DFT results

Compound  Symmetry  Theory  Result
hexagonal Ni$_{2}$AlSi  P6$_{3}$/mmc, #194  r²SCAN  mean Bader charge on nickel atoms -1.17 e; mean Bader charge on aluminum atoms 2.05 e; mean Bader charge on silicon atoms 0.28 e
tetragonal Ti$_{4}$BBi$_{2}$  I4/m, #87  r²SCAN  mean Bader charge on titanium atoms 1.04 e; mean Bader charge on boron atoms -1.79 e; mean Bader charge on bismuth atoms -1.19 e
orthorhombic Rb$_{2}$Pd$_{3}$ThS$_{6}$  Fmmm, #69  r2SCAN+rVV10  mean Bader charge on rubidium atoms 0.84 e; mean Bader charge on palladium atoms 0.26 e; mean Bader charge on thorium atoms 2.30 e; mean Bader charge on sulfur atoms -0.80 e
monoclinic La$_{2}$RhPt  P2$_{1}$/m, #11  r²SCAN  mean Bader charge on lanthanum atoms 1.40 e; mean Bader charge on rhodium atoms -1.31 e; mean Bader charge on platinum atoms -1.50 e
orthorhombic Sr$_{2}$NiIrGa$_{4}$  Amm2, #38  r²SCAN  mean Bader charge on strontium atoms 1.35 e; mean Bader charge on nickel atoms -0.77 e; mean Bader charge on iridium atoms -1.53 e; mean Bader charge on gallium atoms -0.10 e
Au2InSb  Pm  r²SCAN  mean Bader charge on gold atoms -0.64 e; mean Bader charge on indium atoms 0.77 e; mean Bader charge on antimony atoms 0.51 e
rhombohedral Nb$_{2}$V$_{3}$W  R$\bar{3}$m, #166  r²SCAN  mean Bader charge on niobium atoms 0.67 e; mean Bader charge on vanadium atoms 0.13 e; mean Bader charge on tungsten atoms -1.71 e
monoclinic LiICl$_{6}$  C2/m, #12  r2SCAN+rVV10  mean Bader charge on lithium atoms 0.91 e; mean Bader charge on iodine atoms 1.81 e; mean Bader charge on chlorine atoms -0.45 e
rhombohedral Sc$_{3}$Ir$_{4}$In  R$\bar{3}$m, #166  r²SCAN  mean Bader charge on scandium atoms 1.64 e; mean Bader charge on iridium atoms -1.41 e; mean Bader charge on indium atoms 0.71 e
tetragonal CdO  P4$_{2}$/mnm, #136  r²SCAN  mean Bader charge on cadmium atoms 1.21 e; mean Bader charge on oxygen atoms -1.21 e
K2VF6  C2/m  r2SCAN+U  mean Bader charge on potassium atoms 0.91 e; mean Bader charge on vanadium atoms 2.43 e; mean Bader charge on fluorine atoms -0.71 e
orthorhombic MgMnPt$_{2}$  Cmmm, #65  r²SCAN  mean Bader charge on magnesium atoms 1.63 e; mean Bader charge on manganese atoms 0.94 e; mean Bader charge on platinum atoms -1.28 e
orthorhombic CaAlSn  Pnma, #62  r²SCAN  mean Bader charge on calcium atoms 1.33 e; mean Bader charge on aluminum atoms 0.40 e; mean Bader charge on tin atoms -1.73 e
orthorhombic Cu$_{2}$S  Pnma, #62  r²SCAN  mean Bader charge on copper atoms 0.41 e; mean Bader charge on sulfur atoms -0.82 e
monoclinic K$_{2}$(SH)I  P2$_{1}$/m, #11  r2SCAN+rVV10  mean Bader charge on potassium atoms 0.82 e; mean Bader charge on hydrogen atoms -0.11 e; mean Bader charge on sulfur atoms -0.73 e; mean Bader charge on iodine atoms -0.81 e
Na2LiCoF6  I4/m  r2SCAN+U  mean Bader charge on sodium atoms 0.92 e; mean Bader charge on lithium atoms 0.92 e; mean Bader charge on cobalt atoms 1.76 e; mean Bader charge on fluorine atoms -0.75 e